[r²SCAN] As2 Ba1 Pd3 in No. 191: density = 8.25 g/cm³, energy above competing phases = 136 meV/atom, cohesive energy = 3.98 eV/atom, states at Fermi level = 0.49 per eV per atom
[r²SCAN] Be15 Hf6 Ni8 in No. 225: density = 8.54 g/cm³, energy above competing phases = -11 meV/atom, cohesive energy = 4.99 eV/atom, states at Fermi level = 0.54 per eV per atom
[r2SCAN+rVV10] Tl2HgS2 in Pbam: density = 8.17 g/cm³, energy above competing phases = 27 meV/atom, cohesive energy = 2.65 eV/atom
[r²SCAN] stannous fluoride in No. 164: density = 6.61 g/cm³, energy above competing phases = 214 meV/atom, cohesive energy = 3.86 eV/atom, states at Fermi level = 0.01 per eV per atom; vs experiment: SnF2 (C2/c): cohesive energy = 3.81 eV per atom (heats of formation); SnF2 (monoclinic, C2/c): density = 4.85 g/cm³
[r²SCAN] Ni2 Sb2 Y1 in No. 129: density = 7.79 g/cm³, energy above competing phases = 93 meV/atom, cohesive energy = 4.31 eV/atom, states at Fermi level = 0.39 per eV per atom
[r²SCAN] niobium oxyphosphate in No. 10: density = 3.28 g/cm³, energy above competing phases = 44 meV/atom, cohesive energy = 6.08 eV/atom
[r²SCAN] Al1 Mg1 Pd1 in No. 63: density = 5.09 g/cm³, energy above competing phases = 40 meV/atom, cohesive energy = 3.76 eV/atom, states at Fermi level = 0.30 per eV per atom
[r2SCAN+rVV10] Cd1 K1 Sb1 in No. 129: density = 4.82 g/cm³, energy above competing phases = 6 meV/atom, cohesive energy = 2.20 eV/atom
[r²SCAN] Ac2 Ba1 Cd1 O5 in No. 140: density = 8.22 g/cm³, energy above competing phases = 58 meV/atom, cohesive energy = 5.56 eV/atom
[PBEsol] Cu1 Li1 Sn1 in No. 216: density = 5.82 g/cm³, states at Fermi level = 0.42 per eV per atom
[r²SCAN] Cu1 Fe2 Ge1 in No. 123: density = 8.35 g/cm³, energy above competing phases = 62 meV/atom, cohesive energy = 4.26 eV/atom, states at Fermi level = 0.52 per eV per atom
[r²SCAN] K2 O1 Si1 Te2 in No. 36: density = 3.24 g/cm³, cohesive energy = 3.74 eV/atom
[r²SCAN] scheelite-type hafnium germanate: density = 8.45 g/cm³, energy above competing phases = -14 meV/atom
[r²SCAN] SrAg4As2 in R-3m: density = 7.56 g/cm³, energy above competing phases = 24 meV/atom, cohesive energy = 3.10 eV/atom, states at Fermi level = 0.08 per eV per atom
[r²SCAN] Al3 Ge3 I1 Na4 O12 in No. 218: density = 3.05 g/cm³, energy above competing phases = -17 meV/atom, cohesive energy = 5.07 eV/atom
[r2SCAN+rVV10] Sn4OSe3 in Pmn21: density = 6.10 g/cm³, energy above competing phases = 83 meV/atom, cohesive energy = 3.74 eV/atom
[r²SCAN] N2 Sc1 Zr1 in No. 123: density = 5.82 g/cm³, energy above competing phases = -10 meV/atom, states at Fermi level = 0.21 per eV per atom
[r2SCAN+rVV10] half-Heusler TiPdSn in No. 216: density = 7.80 g/cm³, energy above competing phases = -83 meV/atom, cohesive energy = 4.92 eV/atom
[r²SCAN] CdTl6Sb in Fm-3m: density = 10.30 g/cm³, energy above competing phases = 88 meV/atom, cohesive energy = 1.97 eV/atom, states at Fermi level = 0.52 per eV per atom
[r²SCAN] Nd14Ti15O39S12 in Pmm2: density = 5.09 g/cm³, energy above competing phases = 20 meV/atom
[r²SCAN] C15 TiFe2: density = 6.66 g/cm³, energy above competing phases = -64 meV/atom, cohesive energy = 4.89 eV/atom, states at Fermi level = 0.70 per eV per atom
[r²SCAN] Li3 Rh2 in No. 139: density = 5.59 g/cm³, energy above competing phases = 466 meV/atom, cohesive energy = 2.80 eV/atom, states at Fermi level = 0.52 per eV per atom
[r2SCAN+rVV10] YSbBr6 in P312: density = 4.23 g/cm³, energy above competing phases = 10 meV/atom, cohesive energy = 3.39 eV/atom
[r²SCAN] TiAu3 in Pmmn: density = 15.66 g/cm³, energy above competing phases = 16 meV/atom, cohesive energy = 4.06 eV/atom, states at Fermi level = 0.33 per eV per atom